At the r²SCAN level, Au_{Hg} in AgHg2AlTe4 (silver mercury aluminum telluride) (I-42m, tetragonal) (1 in 8) (remark: doubtful) shows a total spin magnetic moment of the cell of 0.249 μ_B and a largest on-site spin moment of 0.037 μ_B.
According to r²SCAN, a (10-10) slab of Ba-Au compound BaAu5 (P6/mmm, hexagonal) (8.0 Å film) has an electron work function of 4.38 eV.